According to DFT (r2SCAN), SrY3Al8 (P3m1) has an unscreened plasma energy of the conduction electrons of 3.76 eV, a smallest principal Drude plasma energy ħω_p of 3.53 eV, an energy of the lowest-lying plasmon of 13.83 eV, a solar absorptance α_s (opaque) of 40 %, a luminous transmittance T_lum for a 10 nm thin film of 20 % and a spectral extent of optical hyperbolicity of 0.00 eV. According to DFT (r2SCAN), hexagonal Co₃ScGeC (P6/mmm) has an unscreened plasma energy of the conduction electrons of 2.75 eV, a smallest principal Drude plasma energy ħω_p of 2.11 eV, an energy of the lowest-lying plasmon of 18.98 eV, a solar absorptance α_s (opaque) of 46 %, a luminous transmittance T_lum for a 10 nm thin film of 25 % and a spectral extent of optical hyperbolicity of 0.00 eV. According to DFT (r2SCAN), AuCu3-type Pt₃Y has an unscreened plasma energy of the conduction electrons of 5.06 eV, an energy of the lowest-lying plasmon of 12.98 eV, a solar absorptance α_s (opaque) of 44 %, a luminous transmittance T_lum for a 10 nm thin film of 12 % and a ⟨ε_2^inter⟩ (800–2500 nm) of 16. At the DFT (r2SCAN) level, tetragonal Zn₉AgPd₂ (P4/mmm) shows an unscreened plasma energy of the conduction electrons of 8.23 eV, a smallest principal Drude plasma energy ħω_p of 8.03 eV, an energy of the lowest-lying plasmon of 12.73 eV, a negative of the ratio of the real to the imaginary part of the permittivity at 633 nm of 0.96, a solar absorptance α_s (opaque) of 21 % and a luminous transmittance T_lum for a 10 nm thin film of 27 %. At the DFT (r2SCAN) level, Y4IrAg3 (P4/mmm) shows an unscreened plasma energy of the conduction electrons of 5.02 eV, a smallest principal Drude plasma energy ħω_p of 4.82 eV, an energy of the lowest-lying plasmon of 11.71 eV, a negative of the ratio of the real to the imaginary part of the permittivity at 633 nm of 0.45, a solar absorptance α_s (opaque) of 39 % and a luminous transmittance T_lum for a 10 nm thin film of 50 %. According to DFT (r2SCAN), tetragonal Ag₂IrMg₂ (I4/mmm) has an unscreened plasma energy of the conduction electrons of 6.19 eV, a smallest principal Drude plasma energy ħω_p of 6.01 eV, a negative of the ratio of the real to the imaginary part of the permittivity at 633 nm of 1.0, a solar absorptance α_s (opaque) of 31 %, a luminous transmittance T_lum for a 10 nm thin film of 35 % and a spectral extent of optical hyperbolicity of 0.00 eV. At the r²SCAN+rVV10 level, monoclinic Bi₂Mg (C2/m) shows an unscreened plasma energy of the conduction electrons of 5.85 eV, a smallest principal Drude plasma energy ħω_p of 3.05 eV, an energy of the lowest-lying plasmon of 13.05 eV, a negative of the ratio of the real to the imaginary part of the permittivity at 633 nm of 0.24, a solar absorptance α_s (opaque) of 32 % and a luminous transmittance T_lum for a 10 nm thin film of 16 %. At the DFT (r2SCAN) level, monoclinic AlAu₃Y (P2₁/m) shows an unscreened plasma energy of the conduction electrons of 4.38 eV, a smallest principal Drude plasma energy ħω_p of 3.55 eV, an energy of the lowest-lying plasmon of 12.32 eV, a negative of the ratio of the real to the imaginary part of the permittivity at 633 nm of 0.47, a solar absorptance α_s (opaque) of 35 % and a luminous transmittance T_lum for a 10 nm thin film of 27 %.